Computed values

Q: What does HSE06 hybrid DFT give for ZnNiGeO4 [Pnma]?
A: The computed E_gap is 3.8 eV.

Q: What does r2SCANh give for Rb16Li7AuAl8H48 [C2/m]?
A: The computed E_gap is 2.2 eV.

Q: What does HSE06 hybrid DFT give for ordered PbIn1.875Ga0.125O5 [Cm]?
A: The computed E_gap is 1.6 eV.

Q: What does r2SCAN meta-GGA give for ordered ZnTe0.5Se0.5 [I-42d]?
A: The computed E_gap is 1.7 eV.
Experimentally, ZnTe0.5Se0.5 (alloy, F-43m) has a band gap of 2.12 eV.